DFT results

With PBE, we obtain for LaLuAl2O6 [I-42m] (at 1.5 GPa) a direction-averaged hole mass m_h (harmonic mean) of 1.096 mₑ.

Calculations on monoclinic W2Mo2S3Se5 [Pm, monoclinic] (under biaxial strain of +2.4% in the (001) plane, other dimensions fixed) with GFN1-xTB (tight binding) yield a direction-averaged hole mass m_h (harmonic mean) of 1.013 mₑ, a strain energy of 12.06 meV per atom and an average in-plane stress (σ_xx + σ_yy)/2 (tensile > 0) of 4.187 GPa.